Calculated properties

## methylated amorphous SiO2 (a model of SiOCH), with 2.8 Si-CH3 and 1.4 OH per nm², reaction C2H3O2* + H2O → AcOH + OH* at a full inhibitor layer of acetic acid (bound by AcOH + OH* → C2H3O2* + H2O; 0.7 per nm²), 1.45 nm² cell
r²SCAN+rVV10 results
remark: one patch of a glass that a learned potential made; the slab may have a lower form
Bader charge of the reacting Si atom at the transition state: 3.36 e
Bader charge of the reacting H atom at the transition state: 0.66 e